{"formula": "monoanion [PtCl₂(OH)₃(H₂O)]⁻ in water solution", "case": "octahedral, S = 0", "xc": "B3LYP-D4/C-PCM with no outer waters", "internuclear distance of the Pt–Cl bond [angstrom]": 2.378, "shortest Pt–OH bond length [angstrom]": 1.968, "longest Pt–OH bond length [angstrom]": 2.007, "d(Pt–OH2) [angstrom]": 2.122}